First-principles data

With PBE, we obtain for Sc3PSe7 (R3m, #160) (at 4 GPa) a calculated Eg of 0.00 eV.
With PBEsol, we obtain for LiAgCl3 (R3c, #161) a N(E) within ~0.2 eV of EF of 0.531 states/eV per atom.